DFT results

F migration along a Σ3 [1-10](112) symmetric tilt boundary of bcc-W
functional: DFT (PBEsol)
remark: the same calculation in r2SCAN missed its lab check
F_i migration barrier, [1-10] direction: 1.03 eV
F_i migration barrier, [11-1] direction: 0.94 eV